Compound, Space group, System, Method, Remark, Result
AlNaSSe(11-20), R3m, 5.4 Å thin film, DFT-PBE, doubtful: it includes the strain energy of another functional's geometry, surface energy σ 0.42 J/m²
Al2B3N2P3, Cm, -, DFT-r2SCAN, -, "near-Fermi-level density of states (DOS, window half-width ≈ 0.4 eV) 0.108 states/eV per atom"
SnSi4, Cm, "neutral Si vacancy (site 5 of 8), 30-atom cell, Si-rich", SevenNet-l3i5 (machine-learned potential), -, energy of formation 2.82 eV
Ti2Te2P, R-3m, "sheet, 1 layer", DFT (LDA), -, electron work function 5.13 eV
Li2TaNbO6, R3, -, DFT-r2SCAN, -, average volume per atom 10.5 Å³ per atom
ZnSiS3, Cc, -, HSE06@PBE, -, theoretical E_g^dir 3.568 eV
B2 NiAl, Pm-3m, "Zn substituting for Al, 1 in 16", DFT-PBE, doubtful: it includes the strain energy of another functional's geometry, substitution energy E_sub 0.83 eV
ZrGeO4, I41/a, -, DFT-PBEsol, doubtful, theoretical VBM–CBM gap 3.91 eV